Formula; Space group; System; Theory; Remark; CBM effective mass [m₀]
TlRbLi2TeSe; Pm; -1.5% biaxial strain in the (001) plane; PBEsol; doubtful; 0.39
LaGdGeN2O2; P3m1; -; r2SCAN; -; 0.60
TiO3; Cmcm; -; LDA; doubtful; 2.68
BaSrNb4O12 (SBN50); P2/m, no. 10; -2.4% biaxial strain parallel to (100); BEEF-vdW; -; 1.21
Hf3O8Ti; R-3m, no. 166; 16 GPa; r2SCAN; -; 2.42
Cs2NaNF6; Fm-3m; -; AK13; -; 3.88
B6Ba2CaO12; R-3, no. 148; -; mBEEF; -; 0.59
C14H9I; Pnma, no. 62; 3 GPa; r2SCAN+D4+SOC; doubtful; 0.99